LDA predicts that O1 Zn1 [P4/mmm] (+1.2% biaxial strain in the (001) plane) (remark: doubtful) has an average of the two in-plane principal stresses (tension taken as positive) of 6.916 GPa.
GGA-PBEsol gives tetragonal WO₃ [P4/nmm] (-3% biaxial strain in the (001) plane) an average of the two in-plane principal stresses (tension taken as positive) of -13.11 GPa.